Compound	Symmetry	Method	Formation energy from the elements [eV/atom]
Cu₅PdY₆	Cmmm	r2SCAN	-0.33
FePt2Ag	R-3m	r2SCAN	-0.17
Ge₃Os₂	Pbcn	r2SCAN	-0.06
RuTa₄W	P4/mmm	r2SCAN	-0.26
Ca₂IrRh₃	R3̄m	r2SCAN	-0.47
As₂NiU	P4/nmm	r2SCAN	-0.77
KO₆SbU	Ima2	r2SCAN	-2.44
SrPd4Te2	P42/mnm	r2SCAN	-0.70